Calculated properties

| crystal | symmetry | method | density of states N(E) averaged over approximately E_F ± 0.2 eV [states/eV per atom] | average Fermi velocity [10⁵ m/s] |
|---|---|---|---|---|
| HfCrCN | P3m1, no. 156 | r2SCAN meta-GGA | 0.391 | 3.196 |